DFT results

r2SCAN predicts that Ca2AuGa3 (Cm) has a volume of 21.1 Å³/atom.
PBEsol predicts that rock-salt magnesium selenide (Fm-3m) (-2.25% strain along [111], no Poisson relaxation) has an energy relative to the unstrained cell of 4.125 meV/atom and a uniaxial stress, positive in tension of -2.870 GPa.
PBEsol gives K3AuSeS (R3c) a static permittivity of 6.9.
PET-OMat-S (machine-learned potential) predicts that Y2MnFe3Al4C2 (Fmmm) has a shear modulus (Hill average) of 105.3 GPa, a Young's modulus (Hill average) of 254.7 GPa, a highest zone-centre vibration of the computed cell of 701.3 cm⁻¹, an energy of mixing from YMn2Al2C and YFe2Al2C in the P4/mmm structure of 0.177 meV/atom, a Poisson's ratio (Hill average) of 0.209 and a longitudinal speed of sound in a polycrystal of 7.346 km/s.
r²SCAN+D3(BJ) predicts that NaLiIn2O4 (I-4) has an energy of formation of -1.79 eV/atom.
r²SCAN+SOC predicts that NbVPd2 (P4/mmm) (remark: doubtful) has a mean Fermi velocity of 4.076 10⁵ m/s.
LDA gives TiSn3S6Te2 (P3m1) an energy of formation of -0.58 eV/atom.
PBEsol gives CaLi2As2 (P-3m1) (on the lattice of CaCu2As2) a density of states within about 0.2 eV of the Fermi level of 0.740 states/eV per atom, a Drude plasma energy (mean over directions) of 4.378 eV, a Drude plasma energy (in the basal plane) of 4.960 eV, a Drude plasma energy (along c) of 2.880 eV, a resistivity times mean free path, ρλ (mean over directions) of 11.84 10⁻¹⁶ Ω m² and a resistivity times mean free path, ρλ (in the basal plane) of 9.273 10⁻¹⁶ Ω m².